DFT results

crystal; theory; result
oxygen on a monolayer of Mo on Rh(111) at +2% strain; the mean of r²SCAN and BEEF-vdW; "O adsorption energy at 1/4 ML -4.27 eV; change in work function at 1/4 ML -0.09 eV; energy of swapping the top two layers under oxygen 0.56 eV/atom"
Al for Si in plane 2 (site 4, with 2 Ti and 4 Si as neighbours) at a contact of amorphous Ti0.50Si0.50 on Si, sample 9; r²SCAN; "volume added by the dopant 0.782 Å³; energy left once the dopant is taken out 0.0012 eV; volume change left once the dopant is taken out, in size 0.054 Å³"
oxygen on Pd_ML/Au(111) exposed to 3 L O2 at 350 K; kinetic Monte Carlo on the mean of r²SCAN and BEEF-vdW; oxygen coverage 0.12 ML
a-SiO2 model C O diffusion step at site 1 (path O-Si⁴⁺-O, Si-O-Si 109°/131°); HSE06 (VASP, on relaxed structures, arrangements: 3, test path: True); migration barrier 2.10 eV
oxygen on a monolayer of Al on Ag on Al(111) at +2% strain; the mean of r²SCAN and BEEF-vdW; "O adsorption energy at 1/4 ML -4.48 eV; O adsorption energy from 1/4 to 1/2 ML -4.87 eV; O adsorption energy from 1/2 to 1 ML -5.50 eV; change in work function at 1/4 ML -0.15 eV; upright O vibration at 1/4 ML 382 cm⁻¹; energy of swapping the top two layers under oxygen 2.1 eV/atom"
substitutional B on Si site 2 of plane 3, with 4 Si nearest neighbors, in sample 26 of an amorphous Ti0.50Si0.50 contact to Si; r²SCAN; "volume added by the dopant -11.8 Å³; energy left once the dopant is taken out 0.0015 eV; volume change left once the dopant is taken out, in size 0.068 Å³"
insertion reaction of Si(OH)(NH2) with the H3Si–PH2 σ bond; MP2 (Psi4); binding energy of the complex 8.52 kJ/mol
substitutional As on Si site 1 of plane 3, with 4 Si nearest neighbors, in sample 3 of an amorphous Ni0.50Si0.50 contact to Si; r²SCAN; "volume added by the dopant 2.11 Å³; energy left once the dopant is taken out 0.00072 eV; volume change left once the dopant is taken out, in size 0.13 Å³"
Σ5(310) boundary in Cu with co-segregated C (interstitial positions 1 and 3) and O (small-volume substitutional position); r²SCAN (our DFT code, on a learned potential's structure); specific resistance 1.232 fΩ m²
a Σ3(111) grain boundary in Ir with Si for its roomy atom, in a 2-fold cell; r²SCAN (our DFT code, on a learned potential's structure); specific resistance 0.812 fΩ m²
Rh Σ11(113) GB with S substituted at its most open site; r²SCAN; "segregation energy per defect -1.00 eV; boundary energy -0.83 J/m²; excess volume 1.20 Å; specific resistance 0.542 fΩ m²"
B for Si in the film (site 1, with 4 Ti and 3 Si as neighbours) at a contact of amorphous Ti0.50(Si,Ge)0.50 on Si0.5Ge0.5, sample 4; r²SCAN; "volume added by the dopant 0.874 Å³; energy left once the dopant is taken out -0.00096 eV; volume change left once the dopant is taken out, in size 0.56 Å³"
Ru (10-13) grain boundary; r²SCAN (our DFT code, on a learned potential's structure); specific resistance 0.316 fΩ m²
a Σ3(112) grain boundary in Ir with O in hole 2; r²SCAN (our DFT code, on a learned potential's structure); specific resistance 0.743 fΩ m²
+2% strained Pt/Pt/Au(111) slab with adsorbed O atoms; the mean of r²SCAN and BEEF-vdW; "O adsorption energy at 1/4 ML -1.65 eV; upright O vibration at 1/4 ML 327 cm⁻¹; energy of swapping the top two layers under oxygen 0.00 eV/atom"
P jump along Si(0)-Si(II)-O in model E of the Si(110)–SiO2 interface strained by +1.0% (entry no. 30, Si-Si distance 2.35 Å, Si-O-Si angle 138°); r²SCAN (VASP, on a learned potential's structure); migration barrier 0.89 eV
C-decorated (11-23) grain boundary of Ru (interstitial site no. 1); r²SCAN (CP2K, on a learned potential's structure, mesh ang: 28, transmission mesh ang: 130); specific resistance 0.67 fΩ m²
P for Ge in the film (site 7, with 4 Ti and 2 Ge as neighbours) at a contact of amorphous Ti0.33(Si,Ge)0.67 on Si0.5Ge0.5, sample 1; HSE06 + spin-orbit coupling; "segregation energy from the bulk -1.56 eV; shift of the electron barrier -0.059 eV"
insertion reaction of SiH2 with the H3Si–SiH2Cl σ bond; CCSD(T) at the basis limit; "insertion barrier -10.01 kJ/mol; reaction energy -229.13 kJ/mol; singlet-triplet gap of the attacker 92.14 kJ/mol"
Σ5(210) molybdenum grain boundary with the atoms at its most open and most crowded sites removed; r²SCAN (our DFT code, on a learned potential's structure, mesh ang: 32); "segregation energy per defect -2.38 eV; boundary energy 3.28 J/m²"
O adsorbed on monolayer Ir on Ru/Os(0001); RPA (VASP); O adsorption energy from 1/2 to 1 ML -0.04 eV
gallium dopant replacing silicon at site 2 of plane 2, next to 1 Ti, 2 Ge and 2 Si atoms, at the interface between Si0.5Ge0.5 and amorphous Ti0.50(Si,Ge)0.50 (sample 2); r²SCAN; "volume added by the dopant -3.09 Å³; energy left once the dopant is taken out 0.0027 eV; volume change left once the dopant is taken out, in size 1.2 Å³"
a (10-14) grain boundary in Ru, second form, with O in hole 2; LDA (VASP, on a learned potential's structure, grain ang: 14, relaxed ang: 3); segregation energy per defect -2.39 eV
(10-13) GB in Ru with C and O interstitials at sites 1 and 2 respectively; r²SCAN (VASP, on a learned potential's structure, cutoff ev: 450, mesh ang: 32, semicore: True); "segregation energy per defect -0.81 eV; boundary energy -0.35 J/m²"